* low-density amorphous InGaZnO4 (5.53 g/cm³), In atom (bonded to 6 O; 3.96 Å from the defect) at an O vacancy (charge 0; the missing O was bonded to 2 In and 1 Ga; nearest metals Ga at 1.8 Å, In at 1.8 Å, In at 2.7 Å, Ga at 2.9 Å and Zn at 3.3 Å): LAK on r²SCAN geometries (remark: such values missed their lab check, which had only other elements; a learned potential made the glass) C_Q (e²qQ/h) of ¹¹⁵In 149 MHz